SCAN run on NiCaO2 [P4/mmm], P = 12 GPa finished: net spin moment = 0.03 μB/atom
r²SCAN run on PtFe7 [I4/mmm] finished: net spin moment = 2.48 μB/atom
WC run on Pt6IrFe [I4/mmm], +2% biaxial strain parallel to (001) finished: net spin moment = 0.55 μB/atom
GGA-PBEsol run on Ga5NiU [P4/mmm] (remark: not the ground state; doubtful) finished: net spin moment = 0.12 μB/atom
PBEsol+SOC run on GdKTe2 [R-3m] finished: net spin moment = 1.74 μB/atom
r²SCAN run on MnAu2 [C2/m], on the lattice of MnPd2 finished: net spin moment = 0.00 μB/atom [expt.: unstrained MnAu2 (tetragonal, I4/mmm): saturation moment per atom 1.13 μB (in a saturating field, field-induced ferromagnetic state, fields up to 300 kOe, pulsed-field magnetization)]
r²SCAN+SOC run on GdNiO2 [P4/mmm], at 8 GPa finished: net spin moment = 1.98 μB/atom
HSE12 run on NiFe2 [P-3m1] finished: net spin moment = 2.59 μB/atom
HSE06 run on Cr2Ti2HfN5 [R-3m] (remark: not the ground state) finished: net spin moment = 0.35 μB/atom
AM05 run on Fe2Sn [P63/mmc] finished: net spin moment = 1.40 μB/atom
r²SCAN-L run on NiRh3 [P63/mmc] finished: net spin moment = 0.67 μB/atom
r²SCAN run on CoSr2SbO6 [I4/m] (remark: not the ground state) finished: net spin moment = 0.40 μB/atom